Y2O2(O2) in C2/m by r²SCAN => shear elastic modulus 49 GPa, E-modulus 132 GPa
SmSbS in P4/nmm, (101) surface by r²SCAN => surface energy per unit area 0.54 J m-2
Sr₄Nb₅O₁₅ in #12 by r²SCAN => smallest principal plasma frequency 3.59 eV, largest principal plasma frequency 3.73 eV, a-axis plasma frequency 3.66 eV, ħω_p,b 3.73 eV, ω_p (E ∥ c) 3.65 eV, Fermi velocity (RMS average) 5.84 10⁵ m/s
MnSn₂O₆ in #136 by r²SCAN => heat of formation -1.87 eV atom⁻¹
chalcopyrite AgInS2 in I-42d by r²SCAN => largest principal value of the r2SCAN BTE lattice thermal conductivity tensor at 300 K 0.99 W/m·K
Hf₄Se(001) slab in #122 by r²SCAN => surface energy per unit area 1.57 J m-2
CrMnB3 in Cmcm, (111) surface by r²SCAN => surface energy per unit area 2.41 J m-2
Sr₃CaN₂Cl₂ in #8 by r²SCAN => calculated E_g 2.30 eV
Ho₂Ni₂Sn in #127 by r2SCAN, from the Fermi surface => average plasma frequency ω_p 4.09 eV
GaSiO₃ in #162 by r2SCAN0 => calculated E_g 6.67 eV
Ba₃In₂O₆ in #139 by DD-RSH-CAM with spin-orbit coupling => calculated DD-RSH-CAM minimum direct gap minus fundamental gap 0.82 eV
Sr2GaTaO6 in I4/m by G₀W₀@r2SCAN, before the exciton => calculated fundamental gap from G0W0 without electron–hole interaction 6.34 eV